First-principles data

tetragonal V$_2$MoRh in P4/mmm
functional: MACE-MPA-0 (machine-learned potential)
VRH shear modulus G: 79.27 GPa
VRH Young's modulus: 212.7 GPa
second-order elastic constant C$_{11}$: 327.1 GPa
second-order elastic constant C$_{12}$: 157.9 GPa
second-order elastic constant C$_{13}$: 181.5 GPa
second-order elastic constant C$_{33}$: 320.4 GPa

rhombohedral Ba$_2$Pt$_3$ in R$\bar{3}$m
functional: MACE-MPA-0 (machine-learned potential)
VRH shear modulus G: 22.97 GPa
VRH Young's modulus: 61.07 GPa
second-order elastic constant C$_{11}$: 112.8 GPa
second-order elastic constant C$_{12}$: 69.26 GPa
second-order elastic constant C$_{13}$: 34.63 GPa
second-order elastic constant C$_{33}$: 68.88 GPa

monoclinic Sn$_2$Si$_2$Ge in Cm
functional: SevenNet-0 (machine-learned potential)
VRH shear modulus G: 16.84 GPa
VRH Young's modulus: 45.74 GPa
maximum phonon frequency at Γ (simulation cell): 397.8 cm-1
E$_{mix}$ (ref. Sn$_2$Si$_3$ and Sn$_2$Ge$_3$, both C2/m): 2.766 meV per atom
ν$_H$: 0.358
Vickers hardness (empirical model): 2.543 GPa

monoclinic Ta$_2$Ti$_2$CN$_3$ in Pm
functional: MACE-MPA-0 (machine-learned potential)
VRH shear modulus G: 111.8 GPa
VRH Young's modulus: 297.4 GPa
ν$_H$: 0.330
speed of sound (longitudinal, polycrystalline): 6.628 km s⁻¹
polycrystalline shear wave velocity: 3.336 km s⁻¹
elastic Debye temperature θ$_D$: 507.4 K

rhombohedral In$_3$Ga$_2$Al$_2$Sb$_7$ in R3m
functional: PBEsol
VRH shear modulus G: 24.23 GPa
VRH Young's modulus: 62.08 GPa
second-order elastic constant C$_{11}$: 82.64 GPa
second-order elastic constant C$_{12}$: 31.87 GPa
second-order elastic constant C$_{13}$: 26.57 GPa
second-order elastic constant C$_{33}$: 90.50 GPa

tetragonal CuGaSnTe$_4$ in I$\bar{4}$
functional: MACE-MPA-0 (machine-learned potential)
VRH shear modulus G: 15.11 GPa
VRH Young's modulus: 38.42 GPa
second-order elastic constant C$_{11}$: 38.79 GPa
second-order elastic constant C$_{12}$: 21.97 GPa
second-order elastic constant C$_{13}$: 22.33 GPa
second-order elastic constant C$_{33}$: 41.45 GPa

SrTiN2 in R-3m
functional: PET-OMAD-S (machine-learned potential)
VRH shear modulus G: 109.7 GPa
VRH Young's modulus: 269.5 GPa
second-order elastic constant C$_{11}$: 282.9 GPa
second-order elastic constant C$_{12}$: 100.9 GPa
second-order elastic constant C$_{13}$: 88.90 GPa
second-order elastic constant C$_{33}$: 371.2 GPa

tetragonal Li$_2$CdI$_4$ in P$\bar{4}$2m
functional: PET-OMat-S (machine-learned potential)
VRH shear modulus G: 4.87 GPa
VRH Young's modulus: 12.65 GPa
second-order elastic constant C$_{11}$: 14.27 GPa
second-order elastic constant C$_{12}$: 7.24 GPa
second-order elastic constant C$_{13}$: 9.19 GPa
second-order elastic constant C$_{33}$: 15.18 GPa

trigonal In$_6$N$_2$P$_3$As in P3m1
functional: PET-MAD-S 1.6 (machine-learned potential)
VRH shear modulus G: 33.38 GPa
VRH Young's modulus: 87.46 GPa
second-order elastic constant C$_{11}$: 124.4 GPa
second-order elastic constant C$_{12}$: 51.78 GPa
second-order elastic constant C$_{13}$: 46.45 GPa
second-order elastic constant C$_{33}$: 154.7 GPa

monoclinic CsRbK$_2$Au$_2$Sb$_2$ in Pm
functional: MACE-MPA-0 (machine-learned potential)
VRH shear modulus G: 7.06 GPa
VRH Young's modulus: 18.70 GPa
maximum phonon frequency at Γ (simulation cell): 171.6 cm-1
E$_{mix}$ (ref. RbKAuSb and CsKAuSb, both Ama2): 1.093 meV per atom
ν$_H$: 0.324
speed of sound (longitudinal, polycrystalline): 2.308 km s⁻¹

AgIn2GaF6 in P-3m1
functional: PET-MAD-S 1.6 (machine-learned potential)
VRH shear modulus G: 5.27 GPa
VRH Young's modulus: 12.96 GPa
second-order elastic constant C$_{11}$: 11.08 GPa
second-order elastic constant C$_{12}$: 0.22 GPa
second-order elastic constant C$_{13}$: 0.98 GPa
second-order elastic constant C$_{33}$: 68.97 GPa

rhombohedral In$_4$Ga$_3$P$_2$As$_5$ in R3m
functional: PBEsol
VRH shear modulus G: 32.25 GPa
VRH Young's modulus: 82.51 GPa
second-order elastic constant C$_{11}$: 107.8 GPa
second-order elastic constant C$_{12}$: 39.81 GPa
second-order elastic constant C$_{13}$: 35.05 GPa
second-order elastic constant C$_{33}$: 126.0 GPa

MgGeAs2 in I-42d
functional: PBEsol
VRH shear modulus G: 24.84 GPa
VRH Young's modulus: 65.09 GPa
second-order elastic constant C$_{11}$: 85.74 GPa
second-order elastic constant C$_{12}$: 43.83 GPa
second-order elastic constant C$_{13}$: 47.70 GPa
second-order elastic constant C$_{33}$: 67.44 GPa

Na2LiSbS4 in P-42m
functional: PET-OMat-S (machine-learned potential)
VRH shear modulus G: 3.84 GPa
VRH Young's modulus: 9.92 GPa
second-order elastic constant C$_{11}$: 20.18 GPa
second-order elastic constant C$_{12}$: 2.26 GPa
second-order elastic constant C$_{13}$: 2.06 GPa
second-order elastic constant C$_{33}$: 19.02 GPa

monoclinic NiRhCu$_8$ in P2/m
functional: PET-OMat-S (machine-learned potential)
VRH shear modulus G: 59.36 GPa
VRH Young's modulus: 158.2 GPa
maximum phonon frequency at Γ (simulation cell): 257.1 cm-1
E$_{mix}$ (ref. NiCu$_4$ and RhCu$_4$, both R$\bar{3}$m): -3.844 meV per atom
ν$_H$: 0.332
speed of sound (longitudinal, polycrystalline): 5.040 km s⁻¹

trigonal Mg$_6$Se$_5$O in P31m
functional: PBEsol
VRH shear modulus G: 16.46 GPa
VRH Young's modulus: 44.92 GPa
maximum phonon frequency at Γ (simulation cell): 471.2 cm-1
E$_{mix}$ (ref. MgSe and MgO, both P63mc): 49.34 meV per atom
ν$_H$: 0.364
speed of sound (longitudinal, polycrystalline): 4.796 km s⁻¹